Calculated properties

[SG4] Nb5Se4 [I4/m]: density of states N(E) averaged over approximately EF ± 0.2 eV = 0.562 states/eV per atom
[optB88-vdW] CuTi5 [Cmmm], (100) face, 4.0 Å slab: density of states N(E) averaged over approximately EF ± 0.2 eV = 1.547 states/eV per atom
[PBEsol] C2GeInSc4 [P-6m2], (11-20) face, 8.2 Å slab (remark: doubtful): density of states N(E) averaged over approximately EF ± 0.2 eV = 0.446 states/eV per atom
[rev-vdW-DF2] MoPd3 [I4/mmm], (100) surface, 3.8 Å film: density of states N(E) averaged over approximately EF ± 0.2 eV = 1.261 states/eV per atom
[r2SCAN] MnNi2 [I41/amd], (001) face, 5.4 Å slab: density of states N(E) averaged over approximately EF ± 0.2 eV = 0.877 states/eV per atom, largest on-site spin moment = 3.926 μ_B
[HSE06] AgHfZr [I4mm], (110) face, 4.5 Å slab: density of states N(E) averaged over approximately EF ± 0.2 eV = 1.135 states/eV per atom
[WC] CaFe2PSi [I4mm], (100) face, 3.9 Å slab: density of states N(E) averaged over approximately EF ± 0.2 eV = 1.051 states/eV per atom, spin polarisation of the electronic states near the Fermi level = -30.69 %, largest on-site spin moment = 1.798 μ_B
[HSE06] Zr [Fm-3m]: density of states N(E) averaged over approximately EF ± 0.2 eV = 1.175 states/eV per atom, Fermi velocity averaged over the Fermi surface = 5.517 10⁵ m/s